Simulation summary

- Ti3Ru3C2N4 (P3m1): HSE06 hybrid DFT formation energy -0.55 eV per atom
- TiPTe (Immm): WC (remark: doubtful: it includes the strain energy of another functional's geometry) formation energy -0.81 eV per atom
- ZnSn4Se5 (I4): DFT (PBEsol) formation energy -0.42 eV per atom
- Mg3Sn2Se5 (R-3m): MACE-MPA-0 (machine-learned potential) formation energy -0.88 eV per atom